Simulation summary

LAK on r²SCAN geometries run on InGaZnO4 (amorphous, low density, 5.24 g/cm³), O atom (bonded to 2 In and 1 Zn; 2.82 Å from the defect) at interstitial H (charge +1; as a hydroxyl; nearest metals Zn at 2.4 Å, In at 2.6 Å, In at 2.9 Å, In at 3.1 Å and Ga at 3.2 Å) (remark: such values missed their lab check; a learned potential made the glass) finished: quadrupole coupling C_Q of ¹⁷O = 4.19 MHz
B2GP-PLYP-D3(BJ)//ωB97X-D3(BJ) run on gaseous Hf(OMe)4(AsH3), name: (arsine)tetramethoxohafnium (remark: not checked against measurements) finished: vertical ionization energy = 9.08 eV, adiabatic ionization energy (the cation is rearranged) = 7.23 eV, adiabatic electron affinity (the anion is rearranged) = -0.02 eV, anion vertical detachment energy (the anion is rearranged) = 2.57 eV
DFT-HSE06 run on HfO2/SiO2 on a (110)-oriented silicon substrate, O atom (bonded to 1 Si at 1.63 Å and 2 Hf at 2.20 to 2.26 Å; 2.9 Å from the defect's centre; 0.4 Å into the amorphous SiO2 from the SiO2/HfO2 interface nearest the channel's lower face) at interstitial O (charge -2; 0.8 Å into the amorphous HfO2 from the SiO2/HfO2 interface nearest the channel's lower face) in a stack (remark: one small model of the interface; includes a wider rearrangement of the stack) finished: intrinsic-atomic-orbital (IAO) charge of O (ground state) = -0.89 e
DFT-r2SCAN run on silicon (Si), nitrogen–nitrogen complex (N_i–N_i), charge 0, C2h symmetry, local vibrational mode: the 7th highest of 8, mostly of atoms other than the defect's N and N finished: isotope shift of the harmonic wavenumber (¹⁵N in place of ¹⁴N at both of the defect's N) = -0.7 cm-1
r²SCAN+rVV10 run on an antiparallel bilayer of ZrSe2 in AbC CbA stacking, under a vertical pressure of 8 GPa, sites lettered from the bottom, anions in capitals (remark: not checked against measurements) finished: energy (enthalpy) relative to AbC AcB stacking = 354.13 meV per unit cell, interlayer spacing between the facing atomic planes = 3.050 Å
LAK + defect scattering theory run on scandium monosilicide (ScSi) in Cmcm, substitutional carbon impurity at the silicon site (C_Si) (remark: not checked against measurements) finished: residual resistivity in the dilute limit (averaged over directions) = 10.7 μΩ cm per at.%
scalar-relativistic r²SCAN run on free pair of neutral boron and rubidium atoms, lowest state found, φ defined by V(r) = (Z_1Z_2e²/4πε_0r)φ(r) (remark: not checked against measurements) finished: screening function (1.5 Å apart) = 0.00334, screening function (1.6 Å apart) = 0.00243, screening function (1.8 Å apart) = 0.00112, screening function (2 Å apart) = 0.000229, screening function (2.2 Å apart) = -0.000381, screening function (2.4 Å apart) = -0.000766
DFT-r2SCAN run on GaAs in F-43m, in shear on (001) along [100], other stresses relaxed finished: strain energy (at 35% shear strain) = 418.3 meV/atom
LC-ωPBE run on threefold-coordinated Si atom bonded to two O and one Si near the interface of SiO2 on Si0.75Ge0.25(110) strained to the in-plane lattice constant of Si, 1.4 Å into the amorphous SiO2 from interface 1, total charge 0, reaction: Si• + NH3 → Si-NH2 + H (remark: one path at one site in one model; the released atom ends up bonded, not free; an end point may not be fully relaxed; more than one step, with one saddle converged; the path dips below its end; not checked against measurements) finished: reverse barrier = 0.58 eV
DFT-PBEsol run on (110) SrTiO3/LaAlO3 perovskite SL, layers alternately 2 and 2 cation planes thick, unstressed cell, SG P2/m (remark: not checked against measurements) finished: calculated band gap = 2.45 eV
scalar-relativistic PBE0 run on free pair of neutral manganese and tin atoms, lowest electronic state found, classical scattering, repulsive part of the potential, vs. center-of-mass energy (remark: not checked against measurements) finished: momentum-transfer cross section (at 100 eV) = 4.53 Å², momentum-transfer cross section (at 300 eV) = 2.76 Å², momentum-transfer cross section (at 1000 eV) = 1.45 Å², momentum-transfer cross section (at 3000 eV) = 0.769 Å²
transition-state theory on r²SCAN+rVV10 run on clean Ru(0001) surface, reaction [C7H5O]* + HfCp(NMe2)3 → NMe2* + [C7H5O]Hf(C5H5)(NMe2)2* (HfCp(NMe2)3 = (cyclopentadienyl)tris(dimethylamido)hafnium) at a full inhibitor layer of benzaldehyde (bound by benzaldehyde → C7H5O* + ½ H2; 2.5 per nm²), in-plane cell area 1.57 nm², pressure of the gas 10 Pa (remark: not checked against measurements; a higher saddle may lie on the way; a surface atom is drawn up, over an unknown barrier; from a constrained structure, not a true saddle; with estimated vibrations) finished: log10 of the prefactor of the reaction from the adsorbed state in s⁻¹ (250 °C) = 8.4, log10 of the rate constant of the reaction from the adsorbed state in s⁻¹ (250 °C) = -12.3
r²SCAN+rVV10 run on Al2O3(0001) (α phase, clean surface), etch step *OH + *OH → *O + H2O(g) (H2O forming from OH and a neighbouring OH; once the site has reacted with 2 HBr), periodic slab with a lateral area of 1.37 nm² finished: change in the cell's outward dipole (at the transition state, from the surface before the step) = -0.18 e Å, highest occupied level of the slab (after the step, with any gaseous product gone, relative to vacuum) = -6.81 eV, lowest unoccupied level of the slab (after the step, with any gaseous product gone, relative to vacuum) = -2.73 eV, change in the cell's outward dipole (after the step, with any gaseous product gone, from the surface before the step) = -0.20 e Å
HSE06 (partly with r²SCAN force constants) + T-matrix and Boltzmann transport run on C in Fd-3m, Au on C's site, neutral, 3 unpaired electrons, 1e20 defects/cm³ (remark: the same calculation in r2SCAN missed its lab check; leaves out scattering by the defect's spin or reorientation; from a small supercell, whose images affect the defect strongly) finished: lattice thermal conductivity at 300 K (with only the defect's mass change) = 519 W/(m K), lattice thermal conductivity at 300 K (with only the defect's force-constant change) = 985 W/(m K)
r²SCAN+rVV10 run on (101)-oriented α-cristobalite SiO2 with a single-silanol surface concentration of 4.9 × 10¹⁴ cm⁻², N atom (in C9H27N3Sn; bonded to H, 2 C and Sn; donating an H bond to O) of reacted Sn(iPr)(NMe2)3 (turned into C9H27N3Sn (with H2 from the slab, on O)), adsorbed at a surface density of 0.61 × 10¹⁴ per cm² (remark: other products may be lower) finished: bond length N-H = 1.07 Å, bond length N-C = 1.48 Å, bond length N-Sn = 2.20 Å, hydrogen-bond length from H to its acceptor (donated to O) = 1.60 Å, height above the adsorbate-free surface's top heavy atom = 1.7 Å
DFT-r2SCAN run on Al substituting for Si at the tetragonal MoSi2(110)/Ti-terminated TiN(111) coincidence interface, Γ = 1/0.71 atoms/nm², 4:9 interface supercell, twisted by 0.1°, TiN lattice strained 0.9% and 0.6% (remark: not checked against measurements; an idealized interface, with no sites tried inside the TiN; the conductor would break within itself first) finished: free-surface segregation energy from a substitutional site in bulk MoSi2 (negative if bound) (solute on the MoSi2 fracture surface) = -0.32 eV
LAK + defect scattering theory run on triniobium aluminide (Nb3Al) in Pm-3n, niobium vacancy (V_Nb) (remark: not checked against measurements; the lattice has imaginary phonons in one or more functionals; may not be converged with the cell's size) finished: residual resistivity in the dilute limit = 21.9 μΩ cm per at.%
PBEsol on HSE06 geometries run on beta-silicon nitride, hydrogen–phosphorus complex (H_i–P_Si), charge -1, spin 1/2, about C1 symmetry, nucleus: P with 2 N at 1.74 to 1.76 Å, part of the defect and with the most spin (remark: this charge is never the stable one; the isotropic part lacks core polarization; in a test radical the isotropic part was over 25% off the all-electron value) finished: isotropic ³¹P hyperfine coupling a = 220 MHz, axial ³¹P hyperfine coupling b (A∥ = a + 2b) = 247 MHz
LAK with a full core hole on r²SCAN geometries run on amorphous phase of In-Ga-Zn-O with 4:1:1 cation stoichiometry, O atom (neighbours In at 2.16 Å (which has 6 O), In at 2.17 Å (6 O), In at 2.25 Å (5 O), In at 2.45 Å (6 O)), quenched, defect-free, sample ID 3, 1 eV broadening applied, energy calibrant: measured ZnO peak (remark: such values missed their lab check; a learned potential made the glass) finished: onset of the O K-edge absorption (where the cross-section reaches 0.25 Mb) = 531.23 eV, centroid of the O K-edge absorption (over 528 to 548 eV) = 537.99 eV, peak energy of the O K-edge absorption (1st of 3 peaks) = 533.0 eV, peak energy of the O K-edge absorption (2nd of 3 peaks) = 538.4 eV, peak energy of the O K-edge absorption (3rd of 3 peaks) = 544.8 eV
transition-state theory on rev-vdW-DF2//r²SCAN+rVV10 run on bare TiN(100), (tert-butyl)(dimethylamino)dimethylsilane adsorbed, 1.16 nm² cell, gas at 10 Pa (remark: not checked against measurements) finished: log10 of the equilibrium fractional coverage by the intact molecule, ignoring reactions (250 °C) = -8.0
DFT-r2SCAN run on amorphous phase of In-Ga-Zn-O with 10:1:1 cation stoichiometry, O atom (bonded to 3 In and 1 Ga; 2.75 Å from the defect) at an O vacancy holding one H (charge +1; as H on metal; the missing O was bonded to 2 In, 1 Ga and 1 Zn; nearest metals In at 2.1 Å, Zn at 2.2 Å, In at 2.2 Å, Ga at 2.4 Å and In at 3.6 Å) (remark: such values missed their lab check; a learned potential made the glass) finished: quadrupole coupling C_Q of ¹⁷O = 2.78 MHz, field-gradient asymmetry η = 0.88
DFT-r2SCAN run on cubic (B1) GaN with 4.17% cation-site Be and 4.17% anion-site O substitution, zero stress, one Ga46Be2N46O2 special quasirandom structure (SQS) (remark: the same calculation in r2SCAN+rVV10 missed its lab check) finished: energy relative to the wurtzite phase = 913.0 meV per formula unit
rev-vdW-DF2 run on HF on N-precovered Ir(211) (3.7 N/nm²), simulation cell of 1.09 nm² in the surface plane finished: F-H bond length within the adsorbate = 0.95 Å
RPBE//rev-vdW-DF2 run on SiOC(CF3)(CHC(CF3)(O))/Cu(111) (remark: the same calculation in rev-vdW-DF2 missed its lab check; some starts fell apart, so it may be short-lived) finished: formation energy (against H2O(g), CH4(g), SiH4(g), HF(g) and H2(g)) = 12.84 eV